First-principles data

- gaseous AlMe(OMe), name: methoxo(methyl)aluminium: binary-encounter-Bethe (BEB) theory on G0W0 levels//ωB97X-D3(BJ) (remark: not checked against measurements) total EI cross section (50 eV) 11.0 Å², total EI cross section (70 eV) 11.5 Å², total EI cross section (100 eV) 11.1 Å², total EI cross section (200 eV) 8.64 Å², total EI cross section (500 eV) 5.02 Å², total EI cross section (1000 eV) 3.03 Å²
- Nb 6-atom cluster on the bare (001) face of tetragonal W2N (β-Mo2N-type), minimum-energy configuration found, non-reacted with the surface: DFT-PBEsol (remark: the same calculation in r2SCAN+rVV10 missed its lab check; a larger cell may hold a lower, longer shape; rests on an intact structure that is metastable against reacting with the surface; the program warned about an electronic state; the surface is metastable, as it has a lower form) cohesive energy per atom of the adsorbed cluster, including its bonding to the surface, vs. free atoms (positive = bound) 7.16 eV
- ZrHfO4 (Pc), defect pair of silicon replacing hafnium and nitrogen replacing oxygen (SiHf–NO), polar orthorhombic phase, Hf and Zr in alternate (001) planes, charge +2, spin 1/2, on the O site with 2 Hf and 2 Zr at a mean 2.19 Å, about C1 symmetry, nucleus: O with 1 Hf at 2.07 Å and 2 Zr at 2.11 to 2.18 Å, 2.51 Å from the atom with the most spin: DD-PBE0 on HSE06 geometries isotropic hyperfine parameter a for ¹⁷O -25.4 MHz, ¹⁷O anisotropic HFCC A_aniso (A∥ = A_iso + 2A_aniso) -10.1 MHz, electric quadrupole interaction constant eQV_zz/h of O-17 1.06 MHz, net unpaired spin inside the atomic Voronoi polyhedron 0.059 electrons
- inward transport of sulfur atoms at the (110)-oriented tantalum surface, 1.6 S nm⁻², initial state: lowest-energy site ≤ 2.15 Å deep, final state: lowest-energy site 2.15–4.3 Å deep: rev-vdW-DF2 + harmonic transition-state theory (remark: not checked against measurements; a host atom moved far off its site; the saddle leads to a state with a displaced host atom) log10 k (k in s⁻¹) at 200 °C -7.7, log10 k (k in s⁻¹) at 300 °C -4.1, log10 k (k in s⁻¹) at 400 °C -1.6